First-principles data

Within r2SCAN+rVV10, a single Ag adatom on Cl-terminated Si(111) (one Cl per surface Si atom) is found to have a minimum adatom–Cl distance in the ground-state adsorption geometry of 2.50 Å, an adatom height at the lowest-energy site, relative to the outermost atom of the clean surface of 0.22 Å and an adatom spin moment magnitude (Hirshfeld) at the preferred adsorption site of 0.02 μB.